Calculated properties

crystal, space group, method, total magnetic moment per atom [Bohr magnetons per atom]
cubic LiPd6Ti, No. 225, r²SCAN, 0.00
hexagonal In3Rh2Ti3, No. 189, r²SCAN, 0.00
cubic CuInLi2, No. 216, r²SCAN, 0.00
orthorhombic AlGa2Mn3, No. 65, r²SCAN, 0.00
ThRu2B2, Fddd, r²SCAN, 0.00
defect chalcopyrite CdGa2Te4, -, HSEsol, 0.00
tetragonal Ca2GeN4Sn, No. 121, r²SCAN, 0.00
rhombohedral Ba7Nb4O21Ti2, No. 166, r²SCAN, 0.00
orthorhombic Hf3NNi, No. 63, r²SCAN, 0.00
La4Mg, I4/mmm, r²SCAN, 0.13
monoclinic Ca2IrO6Pt, No. 12, r²SCAN, 0.00
orthorhombic Al3La2Sn, No. 25, r²SCAN, 0.00
orthorhombic Al4CoSr, No. 51, revTPSS, 0.00
rhombohedral As2SeTe2, No. 166, HSE06+D3, 0.00
Sr4In2N, I41/amd, r²SCAN, 0.00
RbTl2Sn2, I4/mmm, r2SCAN+rVV10, 0.00